DFT results

r2SCAN+U run on NaMg5Ni2O8 [#12] (remark: the magnetic order is undecided) finished: magnetic moment = 0.2 Bohr magnetons per atom
r2SCAN+U run on Au2ZrTiO5 [#8] finished: density = 8.03 g/cm3, energy above the convex hull of competing phases = 132 meV per atom
r2SCAN run on Sr5P3 [#166] finished: formation energy per atom = -1.1 eV per atom
r2SCAN+rVV10 run on PdTl6Te2 [#225] finished: formation energy per atom = -0.2 eV per atom